Q: What does BEEF-vdW on rev-vdW-DF2 geometries give for an ordered monolayer of the thiol C11H25NS (R-SH → RS* + ½ H2, R = 11-aminoundecyl) on clean Ni(111) (surface density 3.85 molecules per nm², 1 in each cell) (remark: not checked against measurements; uncertain by about 0.2 μB)?
A: The m_spin(coated FM slab) − m_spin(uncoated FM slab) is -0.3 μB per molecule.